DFT results

r²SCAN run on ruthenium (space group No. 194), ordered alloy with Cr on 1 of 16 Ru sites, modeled as electrically neutral Ru15Cr in a P-6m2 cell finished: average lattice parameter a referred to the host unit cell = 2.698 Å, average lattice parameter c referred to the host unit cell = 4.265 Å, magnetic moment on the Cr atom = 2.02 μB